DFT results

Ga6NP3As2 [Pm, no. 6], neutral vacant arsenic site (site 1 of 2), simulation box of 24 atoms / r²SCAN / mean outward shift of the defect site's first shell of neighbours -0.128 Å / largest shift of a host atom 0.395 Å
InAl3P3As [Pmm2, no. 25], neutral vacant aluminum site (site 3 of 3), simulation box of 32 atoms / r²SCAN / mean outward shift of the defect site's first shell of neighbours 0.042 Å / largest shift of a host atom 0.155 Å
SrGd2Al2O7 [I4/mmm], neutral Gd-on-Sr antisite, 48-atom cell / PBEsol / mean outward shift of the defect site's first shell of neighbours -0.058 Å / largest shift of a host atom 0.127 Å
SrLa2P2N6 [P-1], neutral La vacancy, 33-atom cell / r²SCAN / mean outward shift of the defect site's first shell of neighbours 0.454 Å / largest shift of a host atom 1.256 Å
Co2PtNi2Al3 [Cmmm], neutral Co-on-Al antisite (8-fold site), 32-atom cell / PBEsol / mean outward shift of the defect site's first shell of neighbours -0.011 Å / largest shift of a host atom 0.028 Å
Ti-Ni-Al compound TiNi2Al [P63/mmc, no. 194], neutral nickel antisite on the titanium site, simulation box of 32 atoms / r²SCAN / mean outward shift of the defect site's first shell of neighbours -0.007 Å / largest shift of a host atom 0.118 Å
Sr-Ag-In-Ga compound Sr2Ag3InGa4 [P-4m2, no. 115], neutral vacant silver site (5-fold site), simulation box of 30 atoms / r²SCAN / mean outward shift of the defect site's first shell of neighbours -0.229 Å / largest shift of a host atom 0.327 Å
Cr-Pd-Sn compound CrPd12Sn3 [P4/mmm, no. 123], neutral tin antisite on the palladium site (site 3 of 5), simulation box of 32 atoms / r²SCAN / mean outward shift of the defect site's first shell of neighbours -0.012 Å / largest shift of a host atom 0.050 Å
Hf-Au-Cu compound HfAuCu4 [F-43m, no. 216], neutral vacant copper site, simulation box of 24 atoms / r²SCAN / mean outward shift of the defect site's first shell of neighbours -0.074 Å / largest shift of a host atom 0.084 Å
Hf4Zr3N7 [C2/m], neutral Hf vacancy (site 2 of 2), 42-atom cell / r²SCAN / mean outward shift of the defect site's first shell of neighbours 0.120 Å / largest shift of a host atom 0.123 Å
Zr4Mo4CN7 [Pm, no. 6], neutral vacant nitrogen site (site 1 of 7), simulation box of 32 atoms / r²SCAN / mean outward shift of the defect site's first shell of neighbours 0.070 Å / largest shift of a host atom 0.206 Å
MgCo6GaC2 (magnesium cobalt gallium carbide) [Fm-3m, no. 225], neutral vacant carbon site, simulation box of 40 atoms / r²SCAN / mean outward shift of the defect site's first shell of neighbours -0.062 Å / largest shift of a host atom 0.062 Å
Y-Rh-Au compound Y4Rh3Au [P4/mmm, no. 123], neutral vacant rhodium site (site 1 of 2), simulation box of 32 atoms / r²SCAN / mean outward shift of the defect site's first shell of neighbours 0.012 Å / largest shift of a host atom 0.032 Å
BaLa2O4 (barium lanthanum oxide) [Cmcm, no. 63], neutral vacant lanthanum site, simulation box of 28 atoms / r²SCAN / mean outward shift of the defect site's first shell of neighbours 0.460 Å / largest shift of a host atom 1.097 Å
LiZrCoGe [F-43m], neutral Co vacancy, 32-atom cell / r²SCAN / mean outward shift of the defect site's first shell of neighbours -0.061 Å / largest shift of a host atom 0.139 Å
Pb4SnS5 [C2/m], neutral Sn-on-Pb antisite (site 1 of 2), 30-atom cell / rVV10 / mean outward shift of the defect site's first shell of neighbours -0.042 Å / largest shift of a host atom 0.054 Å
Ca-Au-Zn-Ga compound CaAuZnGa2 [Imm2, no. 44], neutral vacant gallium site (5-fold site), simulation box of 25 atoms / r²SCAN / mean outward shift of the defect site's first shell of neighbours -0.154 Å / largest shift of a host atom 0.210 Å
YbRu2P2 (ytterbium ruthenium phosphide) [I4/mmm, no. 139], neutral ruthenium antisite on the ytterbium site, simulation box of 25 atoms / r²SCAN / mean outward shift of the defect site's first shell of neighbours 0.011 Å / largest shift of a host atom 0.200 Å
Au2AgAlTe4 (gold silver aluminum telluride) [I-42m, no. 121], neutral vacant silver site, simulation box of 32 atoms / r²SCAN / mean outward shift of the defect site's first shell of neighbours -0.224 Å / largest shift of a host atom 0.230 Å
Y-Pt-In compound Y2Pt2In3 [C2/m, no. 12], neutral vacant platinum site, simulation box of 28 atoms / r²SCAN / mean outward shift of the defect site's first shell of neighbours -0.018 Å / largest shift of a host atom 0.210 Å
Fe4GaGe3 (iron gallium germanide) [R3, no. 146], neutral vacant gallium site, simulation box of 32 atoms / PBEsol / mean outward shift of the defect site's first shell of neighbours -0.045 Å / largest shift of a host atom 0.126 Å
Au-Cu-Al compound AuCu3Al2 [C2/c, no. 15], neutral vacant aluminum site, simulation box of 48 atoms / r²SCAN / mean outward shift of the defect site's first shell of neighbours -0.034 Å / largest shift of a host atom 0.137 Å
TaWMoSe6 (tantalum tungsten molybdenum selenide) [Cm, no. 8], neutral molybdenum antisite on the selenium site (site 3 of 6), simulation box of 27 atoms / r²SCAN+rVV10 / mean outward shift of the defect site's first shell of neighbours -0.054 Å / largest shift of a host atom 0.151 Å
Cd6HgS3Te4 [R3m, no. 160], neutral vacant sulfur site (site 3 of 3), simulation box of 42 atoms / r²SCAN / mean outward shift of the defect site's first shell of neighbours -0.139 Å / largest shift of a host atom 0.894 Å